[PBEsol] HfNb2TiO8 (space group Cmm2), +1.5% axial strain in the [001] direction: net magnetic moment = 0.15 μB per atom
[GFN1-xTB (tight binding)] Mo6SnS8 (space group R-3), +1.6% (10-10) biaxial strain, out-of-plane dimension fixed: density of states within about 0.4 eV of the Fermi level = 0.608 states/eV per atom, energy relative to the unstrained cell = 6.099 meV/atom, mean in-plane stress, positive in tension = 3.079 GPa
[GFN1-xTB (tight binding)] NbMoSe2S2 (space group P-6m2) (remark: without LO-TO splitting): highest zone-center phonon frequency = 380 cm⁻¹
[GW (G0W0@LDA)] 2H-WSe2 (space group P63/mmc), at 2 GPa (remark: doubtful): calculated band gap = 1.21 eV [observed: WSe2 (layer-type, P63/mmc) at ambient pressure: band gap 1.2 eV]